D022 Pd3Nb [I4/mmm, tetragonal], cadmium-on-niobium substitution, Cd doping level: 20%
functional: hybrid DFT (HSE06)
density of states within about 0.4 eV of the Fermi level: 0.365 states/eV per atom

YLu3As2SbBi [Pm]
functional: DFT (r2SCAN)
density of states within about 0.4 eV of the Fermi level: 0.136 states/eV per atom
energy of mixing from Lu4As2SbBi and Y4As2SbBi in the P2/m structure: 1.450 meV/atom

Sn3Ir4La2Sb [C222, orthorhombic], barium-on-lanthanum substitution, 1 out of 6
functional: vdW-DF-cx
density of states within about 0.4 eV of the Fermi level: 0.504 states/eV per atom

OsAcRb2O6 [Fm-3m, cubic], chlorine-on-oxygen substitution, Cl doping level: 16.7%
functional: r2SCAN+SOC
density of states within about 0.4 eV of the Fermi level: 0.530 states/eV per atom

Zr3Hf3CN5 [Pmm2, orthorhombic], oxygen-on-nitrogen substitution (site 3 of 5), 1 out of 10
functional: DFT (r2SCAN)
density of states within about 0.4 eV of the Fermi level: 0.278 states/eV per atom

Al8Mn4Ca [I4/mmm, tetragonal]
functional: HISS
remark: not the ground state; doubtful
density of states within about 0.4 eV of the Fermi level: 0.297 states/eV per atom

Ge3Sb2SeTe5 [P1, triclinic]
functional: rVV10
remark: doubtful
density of states within about 0.4 eV of the Fermi level: 0.279 states/eV per atom

In3Y9O2 [P-3m1, trigonal], neutral vacancy on the oxygen sublattice, 28-atom supercell
functional: hybrid DFT (HSE06)
density of states within about 0.4 eV of the Fermi level: 0.775 states/eV per atom